When NiGa2Te4 (space group P1, no. 1) is calculated with r2SCAN+rVV10, the energy of formation is -0.3 eV/atom.
We ran r2SCAN+rVV10 on KTl2BiBr6 (space group R3, no. 146) and found that its energy of formation is -1.1 eV/atom.
We ran DFT (r2SCAN) on Y2Ni4GaSn3 (space group P-4m2, no. 115) and found that its energy of formation is -0.5 eV/atom.
We ran DFT (r2SCAN) on YCr2C2 (space group Fddd, no. 70) and found that its energy of formation is -0.2 eV/atom.
When Na2BaCuV2O8 (space group C2/c, no. 15) is calculated with r2SCAN+U, the energy of formation is -2.4 eV/atom.
When C11H11Fe2NO7S2 (space group P-1, no. 2) is calculated with r2SCAN+rVV10, the energy of formation is -0.4 eV/atom.
When Tc2Cl8F (space group C2/m, no. 12) is calculated with r2SCAN+rVV10, the energy of formation is -1.1 eV/atom.
When Rb3V2Br9 (space group P63/mmc) is calculated with r2SCAN+U+rVV10, the energy of formation is -1.5 eV/atom.
When Sc3CuGa2 (space group P4/mmm, no. 123) is calculated with DFT (r2SCAN), the energy of formation is -0.5 eV/atom.
When Sc5MgIn2 (space group Amm2) is calculated with DFT (r2SCAN), the energy of formation is -0.3 eV/atom.
When Na2Hg2IrO6 (space group C2/m, no. 12) is calculated with DFT (r2SCAN), the energy of formation is -0.9 eV/atom.
When TlCuRhCl6 (space group C2, no. 5) is calculated with r2SCAN+U+rVV10, the energy of formation is -0.8 eV/atom.
We ran DFT (r2SCAN) on Hf2CS MAX phase and found that its energy of formation is -1.5 eV/atom.
We ran DFT (r2SCAN) on Ag2CrO4 (space group Fddd) and found that its energy of formation is -1.2 eV/atom. In the lab, Ag2CrO4 (Pnma) shows a formation enthalpy of -712 kJ/mol, or -1.05 eV/atom (298 K).
We ran DFT (r2SCAN) on CoNi2RhIr (space group P2_1/m, no. 11) and found that its energy of formation is 0.0 eV/atom.
When Sr3Au4Sb4 (space group Immm) is calculated with r2SCAN+rVV10, the energy of formation is -0.7 eV/atom.
When Na2Cu(OH)4 (space group Pna2_1, no. 33) is calculated with DFT (r2SCAN), the energy of formation is -1.2 eV/atom.
When Zr5AgIn3 (space group P6_3/mcm, no. 193) is calculated with DFT (r2SCAN), the energy of formation is -0.3 eV/atom.
We ran r2SCAN+rVV10 on CsNCl (space group P2_1/c, no. 14) and found that its energy of formation is -1.5 eV/atom.
We ran DFT (r2SCAN) on FeZn8 (space group Immm, no. 71) and found that its energy of formation is 0.0 eV/atom.
We ran DFT (r2SCAN) on TaCuSi2 (space group P4/nmm, no. 129) and found that its energy of formation is -0.4 eV/atom.
When Ce2HfSe5 (space group Pnma, no. 62) is calculated with DFT (r2SCAN), the energy of formation is -2.0 eV/atom.
When AgHgVO4 (space group C2, no. 5) is calculated with DFT (r2SCAN), the energy of formation is -1.4 eV/atom.
We ran DFT (r2SCAN) on Ba2Mg6In (space group C2/m, no. 12) and found that its energy of formation is -0.1 eV/atom.
We ran DFT (r2SCAN) on Y2Pt4Al3 (space group Cmce, no. 64) and found that its energy of formation is -1.3 eV/atom.
We ran r2SCAN+rVV10 on KNaMg2Cl6 (space group C2/c, no. 15) and found that its energy of formation is -2.1 eV/atom.
We ran r2SCAN+U on ZnCoO(PO4) (space group P-1, no. 2) and found that its energy of formation is -1.9 eV/atom.
When NiTeF2 (space group R-3m) is calculated with r2SCAN+U+rVV10, the energy of formation is -1.5 eV/atom.
We ran DFT (r2SCAN) on CaY3 (space group R-3m, no. 166) and found that its energy of formation is 0.1 eV/atom.
When K2U3Te4O18 (space group P-1) is calculated with DFT (r2SCAN), the energy of formation is -2.2 eV/atom.
We ran DFT (r2SCAN) on PtCu3Zn4 (space group Pmma, no. 51) and found that its energy of formation is -0.2 eV/atom.
When YTe (space group P-6m2, no. 187) is calculated with r2SCAN+rVV10, the energy of formation is -1.6 eV/atom.